DFT results

Compound & Theory & Remark & Result \\
\hline
Bi0.5Y0.5InO3/Pb0.5Ca0.5ZrO3 heterojunction, coherently strained to (001)-oriented Pb0.5Ca0.5ZrO3 & a dielectric-dependent hybrid + SOC & this method failed a lab check: barrier for electrons & conduction band offset of Pb0.5Ca0.5ZrO3 with respect to Bi0.5Y0.5InO3 0.382 eV \\
In$_{0.1875}$Al$_{0.5}$Ga$_{0.3125}$As/Ga$_{0.1875}$Al$_{0.8125}$As heterojunction, coherently strained to (001)-oriented GaAs & HSE06 + SOC & - & conduction band offset of Ga0.1875Al0.8125As with respect to In0.1875Al0.5Ga0.3125As -0.060 eV; valence band offset of In0.1875Al0.5Ga0.3125As with respect to Ga0.1875Al0.8125As 0.252 eV; calculated energy gap of In$_{0.1875}$Al$_{0.5}$Ga$_{0.3125}$As 1.775 eV; calculated energy gap of Ga0.1875Al0.8125As 1.967 eV \\
Ga$_{0.4375}$Al$_{0.5625}$N/GaN heterojunction, coherently strained to (10$\bar{1}$0)-oriented GaN & HSE06 + SOC & - & conduction band offset of GaN with respect to Ga0.4375Al0.5625N -0.558 eV; calculated energy gap of Ga0.4375Al0.5625N 4.117 eV; calculated energy gap of GaN 3.222 eV \\
Hg$_{0.125}$Zn$_{0.875}$Se$_{0.625}$Te$_{0.375}$/In$_{0.0625}$Al$_{0.1875}$Ga$_{0.75}$As$_{0.375}$P$_{0.0625}$Sb$_{0.5625}$ heterojunction, coherently strained to (110)-oriented InP & HSE06 + SOC & this method failed a lab check: barrier for electrons & conduction band offset of In$_{0.0625}$Al$_{0.1875}$Ga$_{0.75}$As$_{0.375}$P$_{0.0625}$Sb$_{0.5625}$ with respect to Hg$_{0.125}$Zn$_{0.875}$Se$_{0.625}$Te$_{0.375}$ 0.219 eV \\
BiScO$_{3}$/LaIn$_{0.5}$Sc$_{0.5}$O$_{3}$ heterojunction, coherently strained to (001)-oriented KNbO$_{3}$ & a dielectric-dependent hybrid + SOC & this method failed a lab check: barrier for electrons & conduction band offset of LaIn0.5Sc0.5O3 with respect to BiScO3 2.219 eV \\
Al$_{0.5625}$Ga$_{0.4375}$As$_{0.6875}$P$_{0.3125}$/Ge heterojunction, coherently strained to (110)-oriented Ge & HSE06 + SOC & this method failed a lab check: barrier for electrons & conduction band offset of Ge with respect to Al$_{0.5625}$Ga$_{0.4375}$As$_{0.6875}$P$_{0.3125}$ -0.207 eV \\
Ge/Ga$_{0.9375}$Al$_{0.0625}$As heterojunction, coherently strained to (110)-oriented Ge & HSE06 + SOC & this method failed a lab check: barrier for electrons & conduction band offset of Ga0.9375Al0.0625As with respect to Ge 0.034 eV \\
AlAs0.4375Sb0.5625/InP on InP(001) & HSE06 + SOC & - & conduction band offset of InP with respect to AlAs$_{0.4375}$Sb$_{0.5625}$ -0.611 eV; valence band offset of AlAs$_{0.4375}$Sb$_{0.5625}$ with respect to InP 0.515 eV; calculated energy gap of AlAs$_{0.4375}$Sb$_{0.5625}$ 1.480 eV; calculated energy gap of InP 1.384 eV \\
β-Ga1.75In0.25O3/β-In0.25Al0.75GaO3 heterojunction, coherently strained to (001)-oriented β-In0.25Al0.75GaO3 & a dielectric-dependent hybrid + SOC & - & conduction band offset of β-In0.25Al0.75GaO3 with respect to β-Ga1.75In0.25O3 0.597 eV; calculated energy gap of β-Ga1.75In0.25O3 4.863 eV; calculated energy gap of β-In0.25Al0.75GaO3 5.496 eV \\
In$_{0.4375}$Ga$_{0.5625}$As$_{0.5}$Sb$_{0.5}$/GaSb heterojunction, coherently strained to (001)-oriented GaSb & HSE06 + SOC & - & conduction band offset of GaSb with respect to In$_{0.4375}$Ga$_{0.5625}$As$_{0.5}$Sb$_{0.5}$ 0.508 eV; valence band offset of In$_{0.4375}$Ga$_{0.5625}$As$_{0.5}$Sb$_{0.5}$ with respect to GaSb -0.214 eV; calculated energy gap of In$_{0.4375}$Ga$_{0.5625}$As$_{0.5}$Sb$_{0.5}$ 0.295 eV; calculated energy gap of GaSb 0.589 eV \\
In$_{0.125}$Ga$_{0.875}$As$_{0.6875}$Sb$_{0.3125}$/GaAs heterojunction, coherently strained to (001)-oriented GaAs & HSE06 + SOC & - & conduction band offset of GaAs with respect to In$_{0.125}$Ga$_{0.875}$As$_{0.6875}$Sb$_{0.3125}$ 0.038 eV; valence band offset of In$_{0.125}$Ga$_{0.875}$As$_{0.6875}$Sb$_{0.3125}$ with respect to GaAs 0.521 eV; calculated energy gap of In$_{0.125}$Ga$_{0.875}$As$_{0.6875}$Sb$_{0.3125}$ 0.745 eV; calculated energy gap of GaAs 1.304 eV \\
Ge$_{0.40625}$Si$_{0.59375}$/Ge$_{0.21875}$Si$_{0.78125}$ heterojunction, coherently strained to (001)-oriented Si & HSE06 + SOC & - & conduction band offset of Ge0.21875Si0.78125 with respect to Ge0.40625Si0.59375 -0.073 eV; valence band offset of Ge0.40625Si0.59375 with respect to Ge0.21875Si0.78125 0.198 eV; calculated energy gap of Ge0.40625Si0.59375 0.831 eV; calculated energy gap of Ge0.21875Si0.78125 0.956 eV \\